First-principles data

At the r²SCAN on HSE06 geometries level, the Sr_Hf-C_O complex in baddeleyite-type hafnium(IV) oxide (charge -1, spin 1/2, on the O site with 3 Hf at a mean 2.08 Å, about C1 symmetry, nucleus: Hf with 7 O at 2.04 to 2.23 Å, 3.11 Å from the atom with the most spin) shows a net spin on the atom (in its Voronoi cell) of 0.010 electrons.